Simulation summary

| Crystal | Space group | Theory | Remark | Energy of mixing from Tl2SnF2Cl4 and Tl2SnF2Br4 in the C2/m structure [meV/atom] |
|---|---|---|---|---|
| Tl2SnF2BrCl3 | C2 | LDA | doubtful: it includes the strain energy of another functional's geometry | 1.754 |